First-principles data

crystal	space group	functional	calculated band gap [eV]
tetragonal PdGa2Br4Cl2	I4/mmm, tetragonal	HSE06 hybrid DFT	0.94